[PBEsol] Cs2PtCl2Br2 [#25]: volume = 38.1 Å^3/atom
[HSE06] SrAg2Al2 [I4/mmm], (100) surface, 8.7 Å film (remark: doubtful): DOS near EF (about ±0.2 eV) = 0.464 states/eV per atom
[HSE06+D3] HfZr3Se8 [R-3m], sheet, 3 layers: calculated minimum direct energy gap = 1.008 eV, hole effective mass (harmonic mean over directions) = 0.197 m_0
[r2SCAN] Ba2Nb5O9 [#123], W substitutional on Nb (5-fold site), 1 in 10: energy of substitution = 2.11 eV